## LaCrCl2F4 (#139), (001)-layered antiferromagnetic order
r²SCAN-L results
net moment: 0.0 μB per atom